{"compound": "monoclinic SrTeO3(001)", "space_group": "#14", "system": "O termination above Sr", "method": "r2SCAN", "empty surface states below conduction bottom [eV]": 0.11, "tensile surface stress averaged over directions [N/m]": 0.0}
{"compound": "La2SbTe", "space_group": "P4/mmm", "system": "La migration by the vacancy mechanism, path: the easiest", "method": "r2SCAN+rVV10 on a learned potential's paths", "migration barrier [eV]": 2.38}
{"compound": "Mg3ZnO4", "space_group": "P4/mmm", "system": "interstitial Zn", "method": "r2SCAN with HSE06 band edges", "remark": "further charges may be stable", "unpaired electrons (charge +2)": 0.00, "unpaired electrons (charge +1)": 1, "unpaired electrons (charge 0)": 0.00}
{"compound": "rhombohedral MgZnTeSe", "space_group": "#160", "system": "neutral vacancy on the Mg sublattice, at the Mg-rich extreme", "method": "r2SCAN+rVV10", "formation energy [eV]": 4.50}
{"compound": "monoclinic PbSbS2Cl", "space_group": "#11", "method": "r2SCAN+rVV10", "volume [Å³/atom]": 27.0}
{"compound": "triclinic Cs(C2HO4)(C2H2O4)·2H2O(10-1)", "space_group": "#2", "system": "half a plane of H termination above O, half a plane of H and Cs", "method": "r2SCAN+rVV10", "surface energy [J/m2]": 0.25}
{"compound": "monoclinic Sn2Se3S", "space_group": "#6", "method": "r2SCAN+rVV10", "exfoliation energy [meV/Å²]": 16.7, "exfoliation energy [meV/atom]": 69, "layer step in vacuum level [eV]": 0.13}
{"compound": "zinc-blende ZnS", "system": "Be_i migration, q = +2", "method": "HSE06", "migration barrier (in all three dimensions) [eV]": 1.35}
{"compound": "monoclinic BaAg2PdF6", "space_group": "#12", "system": "antisite Ba on the Ag sublattice, at the allowed chemical potentials that minimize its formation energy", "method": "r2SCAN with HSE06 band edges", "remark": "further charges may be stable", "formation energy with Fermi level at valence band top (charge +1) [eV]": 0.39, "formation energy with Fermi level at valence band top (charge 0) [eV]": 2.08}
{"compound": "spinel Y2MgSe4", "system": "neutral vacancy on the Se sublattice, at the Se-rich extreme", "method": "r2SCAN+rVV10", "unrelaxed formation energy [eV]": 4.91, "change of net moment [μB]": 0.0}
{"compound": "orthorhombic BaSrZnAs2(100)", "space_group": "#36", "system": "BaSrZnAs2 termination above BaSrZnAs2, from the bulk band edges", "method": "HSE06", "electron affinity [eV]": 2.56}
{"compound": "monoclinic Mg2Te2O7", "space_group": "#8", "system": "vacancy on the O sublattice, 4b (0.39, 0.19, 0.68)", "method": "HSE06", "remark": "From another starting structure this defect rearranged the whole cell, so a lower form exists, its energies are upper limits, and its levels may be wrong", "transition level above valence band (+2/0) [eV]": 1.85, "transition level below conduction band (+2/0) [eV]": 2.64}
{"compound": "rhombohedral Li2TaNbO6", "space_group": "#146", "system": "vacancy on the O sublattice, 9b (0.05, 0.34, 0.78)", "method": "HSE06", "remark": "further charges may be stable", "zero phonon line (hole capture at charge +1) [eV]": 4.30, "relaxation energy (hole capture at charge +1) [eV]": 1.02, "mean phonon energy (hole capture at charge +1) [meV]": 62, "lower bound on the Huang Rhys factor (hole capture at charge +1)": 16.3, "classical barrier to nonradiative capture (hole capture at charge +1) [eV]": 2.64, "emission peak if radiative (hole capture at charge +1) [eV]": 3.28}
{"compound": "triclinic Al2Si4O11", "space_group": "#2", "method": "HSE06", "calculated layer band gap [eV]": 6.26}
{"compound": "CaCu5-type YCu5(10-11)", "system": "half a plane of Cu termination above Cu and YCu2", "method": "r2SCAN", "work function [eV]": 4.13}
{"compound": "SrAu2O4", "space_group": "I41/a", "system": "Co on Sr's site, in equilibrium with the phases into which the crystal would decompose", "method": "r2SCAN with HSE06 band edges", "formation energy with Fermi level in mid gap [eV]": 3.81}